Simulation summary

(0001)-oriented rhombohedral Mn$_2$Co$_8$Ir$_{10}$B surface in R$\bar{3}$m, slab: large by DFT (r2SCAN) -> adsorption energy of H$_2$O calculated with the r²SCAN functional -0.58 eV, adsorption energy of NH$_3$ calculated with the r²SCAN functional -1.50 eV, r²SCAN relative adsorption energy ΔΔE_ads(H$_2$O − NH$_3$) 0.92 eV
Pt2CuB in Immm, (130) surface by DFT (r2SCAN) -> adsorption energy of H$_2$O calculated with the r²SCAN functional -0.63 eV, adsorption energy of NH$_3$ calculated with the r²SCAN functional -1.37 eV, r²SCAN relative adsorption energy ΔΔE_ads(H$_2$O − NH$_3$) 0.74 eV
Ir3Si2 in P-3m1, (10-11) surface, slab: large by DFT (r2SCAN) -> adsorption energy of H$_2$O calculated with the r²SCAN functional -0.57 eV, adsorption energy of NH$_3$ calculated with the r²SCAN functional -1.10 eV, r²SCAN relative adsorption energy ΔΔE_ads(H$_2$O − NH$_3$) 0.53 eV
(001)-oriented orthorhombic IrB surface in Pnma, slab: large by DFT (r2SCAN) -> adsorption energy of H$_2$O calculated with the r²SCAN functional -0.97 eV, adsorption energy of NH$_3$ calculated with the r²SCAN functional -1.41 eV, r²SCAN relative adsorption energy ΔΔE_ads(H$_2$O − NH$_3$) 0.43 eV
(011)-oriented monoclinic Ni$_{26}$Pt$_6$Ge$_{30}$BAs surface in Pm, slab: large by DFT (r2SCAN) -> adsorption energy of H$_2$O calculated with the r²SCAN functional -0.54 eV, adsorption energy of NH$_3$ calculated with the r²SCAN functional -1.30 eV, r²SCAN relative adsorption energy ΔΔE_ads(H$_2$O − NH$_3$) 0.76 eV
(110)-oriented α-PbO2-type IrO$_2$ surface, slab: large by DFT (r2SCAN) -> adsorption energy of H$_2$O calculated with the r²SCAN functional -1.85 eV, adsorption energy of NH$_3$ calculated with the r²SCAN functional -2.38 eV, r²SCAN relative adsorption energy ΔΔE_ads(H$_2$O − NH$_3$) 0.53 eV
Ni9IrPt2 in C2/m, (31-3) surface, slab: large by DFT (r2SCAN) -> adsorption energy of H$_2$O calculated with the r²SCAN functional -0.55 eV, adsorption energy of NH$_3$ calculated with the r²SCAN functional -0.94 eV, r²SCAN relative adsorption energy ΔΔE_ads(H$_2$O − NH$_3$) 0.39 eV
(001)-oriented monoclinic Ti$_{11}$Ge$_4$N$_{18}$ surface in C2/m by DFT (r2SCAN) -> adsorption energy of H$_2$O calculated with the r²SCAN functional -0.30 eV
(011)-oriented monoclinic NiPtSi$_2$ surface in P2$_1$/m, slab: large by DFT (r2SCAN) -> adsorption energy of H$_2$O calculated with the r²SCAN functional -0.66 eV, adsorption energy of NH$_3$ calculated with the r²SCAN functional -1.25 eV, r²SCAN relative adsorption energy ΔΔE_ads(H$_2$O − NH$_3$) 0.59 eV
(01$\bar{1}$2)-oriented CuPt-type PtAg surface, slab: large by DFT (r2SCAN) -> adsorption energy of H$_2$O calculated with the r²SCAN functional -0.32 eV, adsorption energy of NH$_3$ calculated with the r²SCAN functional -0.84 eV, r²SCAN relative adsorption energy ΔΔE_ads(H$_2$O − NH$_3$) 0.52 eV
(100)-oriented orthorhombic Ru$_7$IrO$_{16}$ surface in Immm, slab: large by DFT (r2SCAN) -> adsorption energy of H$_2$O calculated with the r²SCAN functional -1.46 eV, adsorption energy of NH$_3$ calculated with the r²SCAN functional -2.14 eV, r²SCAN relative adsorption energy ΔΔE_ads(H$_2$O − NH$_3$) 0.68 eV
(221)-oriented orthorhombic Ni$_2$Ir$_3$Zn$_3$ surface in Cmmm by DFT (r2SCAN) -> adsorption energy of H$_2$O calculated with the r²SCAN functional -0.46 eV, adsorption energy of NH$_3$ calculated with the r²SCAN functional -1.08 eV, r²SCAN relative adsorption energy ΔΔE_ads(H$_2$O − NH$_3$) 0.62 eV